Computed values

the aqueous cleavage of the Si-N bond of Si(NHSiH3)2F-NHSiH3 (a cluster model of silicon nitride) by water (helped by ethylenediamine) (3 further explicit waters, etchant at 1 mol/L, associative path) was studied in LC-ωPBE-D3(BJ)/SMD//B3LYP-D4 (remark: this method missed its lab check; ωB97M-V's Si-N barriers are far below those from measured etch rates), where its Gibbs energy barrier at 25 °C (largest rise from the reactants or any minimum reached first) equals 49.4 kJ/mol and its log10 of the Eyring rate per bond in s⁻¹ (25 °C, 1 mol/L of etchant) equals 4.1. Within ωB97M-V/SMD//B3LYP-D4, Si–O bond hydrolysis of SiF$_{3}$-OH in water (3 further explicit waters, in pure water, associative path) (remark: this method missed its lab check) is found to have a Gibbs energy barrier at 25 °C (largest rise from the reactants or any minimum reached first) of 20.4 kJ/mol and a log10 of the Eyring rate per bond in s⁻¹ (25 °C, in pure water) of 9.2. the aqueous cleavage of the Si-O bond of SiF2-O in the ring SiF2O(SiH2O) (a cluster model of strained SiO2) by water (3 further explicit waters, in pure water, associative path) was studied in DLPNO-CCSD(T)/CBS//B3LYP-D4 plus ωB97M-V/SMD solvation (remark: this method missed its lab check; rough, as its top isn't a saddle), where its Gibbs energy barrier at 25 °C (largest rise from the reactants or any minimum reached first) equals 27.4 kJ/mol and its log10 of the Eyring rate per bond in s⁻¹ (25 °C, in pure water) equals 8.0. Within LC-ωPBE-D3(BJ)/SMD//B3LYP-D4, the aqueous cleavage of the Si-O bond of Si(OSiH3)2Cl-OSiH3 (a cluster model of SiO2) by water (helped by H3PO4) (3 further explicit waters, etchant at 1 mol/L, an alternative to the lowest path found, associative path) (remark: this method missed its lab check; a structure keeps a stray imaginary mode) is found to have a Gibbs energy barrier at 25 °C (largest rise from the reactants or any minimum reached first) of 79.3 kJ/mol. Within ωB97M-V/C-PCM//B3LYP-D4, the aqueous cleavage of the Ge-S bond of Ge(OH)3-SGeH3 (a cluster model of sulfur-passivated germanium) by acid hydrolysis with H3O⁺ (3 further explicit waters, etchant at 1 mol/L, an alternative to the lowest path found, associative path) (remark: this method missed its lab check; probably too high, as the hydronium must stay beside the bond) is found to have a Gibbs energy barrier at 25 °C (largest rise from the reactants or any minimum reached first) of 102.7 kJ/mol. Within r²SCAN-D4/SMD//B3LYP-D4, Si–N bond cleavage by F⁻ in the silicon nitride cluster model Si(NH$_{2}$)$_{2}$F-NHSiH$_{3}$ in aqueous solution (2 further explicit waters, etchant at 1 mol/L, a second alternative to the lowest path found, associative path) (remark: this method missed its lab check; ωB97M-V's Si-N barriers are far below those from measured etch rates) is found to have a Gibbs energy barrier at 25 °C (largest rise from the reactants or any minimum reached first) of 78.4 kJ/mol. the aqueous cleavage of the Si-O bond of Si(OH)2-O in the ring Si(OH)2O(SiH2O)4 (a cluster model of SiO2) by water (helped by H3PO4) (3 further explicit waters, etchant at 1 mol/L, an alternative to the lowest path found, associative path) was studied in LC-ωPBE-D3(BJ)/SMD//B3LYP-D4 (remark: this method missed its lab check), where its Gibbs energy barrier at 25 °C (largest rise from the reactants or any minimum reached first) equals 83.5 kJ/mol. Within r²SCAN-D4/SMD//B3LYP-D4, aq. HO$_{2}$⁻ oxidation of Ge(SiH$_{3}$)(OH)$_{2}$-SiH$_{3}$ (Ge-Si bond, cluster model for SiGe) (3 further explicit waters, etchant at 1 mol/L, multistep oxidation) (remark: this method missed its lab check; another path, with a much lower barrier, may be taken instead; ωB97M-V's barriers for Ge and SiGe are far above those from measured etch rates) is found to have a Gibbs energy barrier at 25 °C (largest rise from the reactants or any minimum reached first) of 20.7 kJ/mol and a log10 of the Eyring rate per bond in s⁻¹ (25 °C, 1 mol/L of etchant) of 9.2. the aqueous cleavage of the Si-C bond of Si(OH)3-C≡CH (a cluster model of a low-k film, as made or after a plasma) by OH⁻ (3 further explicit waters, etchant at 1 mol/L, associative path) was studied in DLPNO-CCSD(T)/CBS//B3LYP-D4 plus ωB97M-V/SMD solvation (remark: this method missed its lab check), where its Gibbs energy barrier at 25 °C (largest rise from the reactants or any minimum reached first) equals 59.5 kJ/mol and its log10 of the Eyring rate per bond in s⁻¹ (25 °C, 1 mol/L of etchant) equals 2.4. Within ωB97M-V/C-PCM//B3LYP-D4, the aqueous cleavage of the Si-N bond of Si(NH2)2(OH)-NHSiH3 (a cluster model of silicon nitride) by acetic acid (3 further explicit waters, etchant at 1 mol/L, an alternative to the lowest path found, associative path) (remark: this method missed its lab check; ωB97M-V's Si-N barriers are far below those from measured etch rates) is found to have a Gibbs energy barrier at 25 °C (largest rise from the reactants or any minimum reached first) of 61.8 kJ/mol. Within ωB97M-V/SMD//B3LYP-D4, the aqueous cleavage of the Si-O bond of Si(CH2SiH3)(OH)2-OSiH3 (a cluster model of a low-k film or a silane's monolayer) by HF (3 further explicit waters, etchant at 1 mol/L, an alternative to the lowest path found, associative path) (remark: this method missed its lab check) is found to have a Gibbs energy barrier at 25 °C (largest rise from the reactants or any minimum reached first) of 67.1 kJ/mol. the Zr–O bond-breaking reaction of Zr(OH)$_{3}$-OZr(OH)$_{3}$ (ZrO$_{2}$ cluster model) in water with NH$_{2}$OH as the O-nucleophile (3 further explicit waters, etchant at 1 mol/L, an alternative to the lowest path found, a path on which the metal first binds the new group) was studied in ωB97M-V/C-PCM//B3LYP-D4 (remark: this method missed its lab check; the metal has fewer neighbors than in many solids, so may react far more easily than its film; the metal may hold too few waters; ωB97M-V's barriers on metals are below measured ones; forms with a further bridge, which can be much lower, were left out), where its Gibbs energy barrier at 25 °C (largest rise from the reactants or any minimum reached first) equals 94.4 kJ/mol. Within ωB97M-V/C-PCM//B3LYP-D4, the aqueous Sn(OH)$_{3}$-OSn(OH)$_{3}$ + HF reaction (Sn–O cleavage, SnO$_{2}$ cluster model) (4 further explicit waters, etchant at 1 mol/L, an alternative to the lowest path found, a path on which the metal first binds the new group) (remark: this method missed its lab check; the metal has fewer neighbors than in many solids, so may react far more easily than its film; the metal may hold too few waters; ωB97M-V's barriers on metals are below measured ones; forms with a further bridge, which can be much lower, were left out) is found to have a Gibbs energy barrier at 25 °C (largest rise from the reactants or any minimum reached first) of 64.1 kJ/mol. Within LC-ωPBE-D3(BJ)/SMD//B3LYP-D4, water attack on cluster-modeled SiO$_{2}$ (Si(OH)$_{3}$-OSiH$_{3}$) with Si-O bond rupture in aqueous solution (1 further explicit water, in pure water, an alternative to the lowest path found, associative path) (remark: this method missed its lab check) is found to have a Gibbs energy barrier at 25 °C (largest rise from the reactants or any minimum reached first) of 115.6 kJ/mol. the oxidation of the In–P bond in the InP cluster model In(OH)$_{2}$(H$_{2}$O)-PH$_{2}$ by H$_{2}$O$_{2}$ in aqueous solution (3 further explicit waters, etchant at 1 mol/L, multistep oxidation) was studied in r²SCAN-D4/SMD//B3LYP-D4 (remark: this method missed its lab check; the metal has fewer neighbors than in many solids, so may react far more easily than its film; the metal may hold too few waters; ωB97M-V's barriers on metals are below measured ones), where its Gibbs energy barrier at 25 °C (largest rise from the reactants or any minimum reached first) equals 79.0 kJ/mol and its log10 of the Eyring rate per bond in s⁻¹ (25 °C, 1 mol/L of etchant) equals -1.0. Within ωB97M-V/SMD//B3LYP-D4, the aqueous oxidation of the Si-Ge bond of SiH-Ge at a corner of a ten-atom cage cut from silicon and capped with H, as on a (111) face, with Si elsewhere (a cluster model of SiGe) by H2O2 (3 further explicit waters, etchant at 1 mol/L, multistep oxidation) (remark: this method missed its lab check; ωB97M-V's barriers for Ge and SiGe are far above those from measured etch rates) is found to have a Gibbs energy barrier at 25 °C (largest rise from the reactants or any minimum reached first) of 139.4 kJ/mol, a log10 of the Eyring rate per bond in s⁻¹ (25 °C, 1 mol/L of etchant) of -11.6 and a log10 of the second-order Eyring rate constant per bond in L mol⁻¹ s⁻¹ (25 °C, dilute limit) of -11.6. the aqueous cleavage of the Ge-Ge bond of Ge(GeH3)(OH)2-GeH3 (a cluster model of germanium) by HF with acetic acid (3 further explicit waters, etchant at 1 mol/L, its parts already together, associative path) was studied in LC-ωPBE-D3(BJ)/SMD//B3LYP-D4 (remark: this method missed its lab check; ωB97M-V's barriers for Ge and SiGe are far above those from measured etch rates), where its Gibbs energy barrier at 25 °C (largest rise from the reactants or any minimum reached first) equals 143.1 kJ/mol and its log10 of the Eyring rate per bond in s⁻¹ (25 °C, 1 mol/L of preassociated etchant) equals -12.3. Within r²SCAN-D4/SMD//B3LYP-D4, aqueous-phase scission of the silicon–carbon bond in Si(NH$_{2}$)$_{3}$-CH$_{2}$SiH$_{3}$ (a molecular model for SiCN) by the OH⁻ ion (3 further explicit waters, etchant at 1 mol/L, associative path) (remark: this method missed its lab check) is found to have a Gibbs energy barrier at 25 °C (largest rise from the reactants or any minimum reached first) of 98.6 kJ/mol and a log10 of the Eyring rate per bond in s⁻¹ (25 °C, 1 mol/L of etchant) of -4.5. the aqueous cleavage of the Si-O bond of Si(OSiH3)F2-OSiH3 (a cluster model of SiO2) by HF (2 further explicit waters, etchant at 1 mol/L, associative path) was studied in PBE0-D3(BJ)/SMD//B3LYP-D4 (remark: this method missed its lab check; rough, as its top isn't a saddle), where its Gibbs energy barrier at 25 °C (largest rise from the reactants or any minimum reached first) equals 46.3 kJ/mol and its log10 of the Eyring rate per bond in s⁻¹ (25 °C, 1 mol/L of etchant) equals 4.7. Within PBE0-D3(BJ)/SMD//B3LYP-D4, Si–O scission by HF$_{2}$⁻(aq) at the SiF$_{2}$-O linkage of the ring cluster SiF$_{2}$O(SiH$_{2}$O) representing strained SiO$_{2}$ (3 further explicit waters, etchant at 1 mol/L, associative path) (remark: this method missed its lab check) is found to have a Gibbs energy barrier at 25 °C (largest rise from the reactants or any minimum reached first) of 42.7 kJ/mol and a log10 of the Eyring rate per bond in s⁻¹ (25 °C, 1 mol/L of etchant) of 5.3. Within PBE0-D3(BJ)/SMD//B3LYP-D4, aqueous Ge-Si scission with F⁻ as the etching species (GeH(SiH$_{3}$)F-SiH$_{3}$ cluster for SiGe) (3 further explicit waters, etchant at 1 mol/L, associative path) (remark: this method missed its lab check; ωB97M-V's barriers for Ge and SiGe are far above those from measured etch rates) is found to have a Gibbs energy barrier at 25 °C (largest rise from the reactants or any minimum reached first) of 147.7 kJ/mol and a log10 of the Eyring rate per bond in s⁻¹ (25 °C, 1 mol/L of etchant) of -13.1. Within PBE0-D3(BJ)/SMD//B3LYP-D4, water attack on cluster-modeled SiGe (SiH$_{3}$-GeH$_{3}$) with Si-Ge bond rupture in aqueous solution (3 further explicit waters, in pure water, an alternative to the lowest path found, associative path) (remark: this method missed its lab check; rough, as a constrained structure stands in for a saddle; ωB97M-V's barriers for Ge and SiGe are far above those from measured etch rates) is found to have a Gibbs energy barrier at 25 °C (largest rise from the reactants or any minimum reached first) of 123.9 kJ/mol. aqueous-phase OH⁻ attack cleaving the Si–O linkage of a SiF$_{3}$-OB(OH)$_{2}$ cluster representing borosilicate glass (3 further explicit waters, etchant at 1 mol/L, associative path) was studied in ωB97M-V/C-PCM//B3LYP-D4 (remark: this method missed its lab check), where its Gibbs energy barrier at 25 °C (largest rise from the reactants or any minimum reached first) equals 67.2 kJ/mol and its log10 of the Eyring rate per bond in s⁻¹ (25 °C, 1 mol/L of etchant) equals 1.0. Within ωB97M-V/SMD//B3LYP-D4, aqueous-phase scission of the silicon–nitrogen bond in Si(CH$_{3}$)(NH$_{2}$)$_{2}$-NHSiH$_{3}$ (a molecular model for SiCN) by the HF$_{2}$⁻ ion (3 further explicit waters, etchant at 1 mol/L, an alternative to the lowest path found, associative path) (remark: this method missed its lab check; ωB97M-V's Si-N barriers are far below those from measured etch rates) is found to have a Gibbs energy barrier at 25 °C (largest rise from the reactants or any minimum reached first) of 79.9 kJ/mol.